Calculated properties

Compound  System  Functional  Remark  Result
oxygen vacancy in amorphous In–Ga–O (In:Ga = 1:5)  independent structural model 7 with 180 atoms  r²SCAN + transition-state theory  a learned potential made the glass; not checked against measurements  log D (base 10, D in cm²/s) at 100 °C with E_F pinned at the CBM and trapping in the 0 charge state -20.3; log D (base 10, D in cm²/s) at 200 °C with E_F pinned at the CBM and trapping in the 0 charge state -16.7; log D (base 10, D in cm²/s) at 300 °C with E_F pinned at the CBM and trapping in the 0 charge state -14.3
H interstitial defect in a low-density amorphous InGaZnO4 network (4.75 g cm⁻³)  independent structural model 4 with 168 atoms  HSE06 (relaxed in HSE06) + transition-state theory with r²SCAN prefactors  a learned potential made the glass; the activation energy is too high, to judge by measurements  log10(D [cm²/s]) (q = +1, T = 100 °C) -16.0; log10(D [cm²/s]) (q = +1, T = 200 °C) -13.0; log10(D [cm²/s]) (q = +1, T = 300 °C) -11.0; log10(D [cm²/s]) (q = +1, T = 400 °C) -9.7
interstitial H in amorphous In-Ga-Zn oxide (In:Ga:Zn = 4:1:1)  174-atom sample no. 1  HSE06 + transition-state theory with r²SCAN prefactors  a learned potential made the glass; the activation energy is too high, to judge by measurements  log10(D [cm²/s]) (q = +1, T = 100 °C) -21.7; log10(D [cm²/s]) (q = +1, T = 200 °C) -17.3; log10(D [cm²/s]) (q = +1, T = 300 °C) -14.4; log10(D [cm²/s]) (q = +1, T = 400 °C) -12.4
H interstitial in amorphous In-Ga-Zn-O (In:Ga:Zn = 2:3:1)  independent structural model 6 with 174 atoms  DD-PBE0 + transition-state theory with r²SCAN prefactors  a learned potential made the glass; the activation energy is too high, to judge by measurements  log D (base 10, D in cm²/s) at 100 °C with E_F pinned at the CBM and trapping in the -1 charge state -25.0; log D (base 10, D in cm²/s) at 200 °C with E_F pinned at the CBM and trapping in the -1 charge state -20.0; log D (base 10, D in cm²/s) at 300 °C with E_F pinned at the CBM and trapping in the -1 charge state -16.8; log D (base 10, D in cm²/s) at 400 °C with E_F pinned at the CBM and trapping in the -1 charge state -14.5